Calculated properties

## zinc-blende GaAs [F-43m], Cl on As's site, net spin 1 μB at charge +1 and 0 μB at charge 0
DD-r2SCAN results
remark: one charge is never the lowest (negative U); one vibration describes it poorly; from an extrapolated curve; such values missed their lab check
Huang Rhys factor (charge +1, from the geometry of charge 0): 100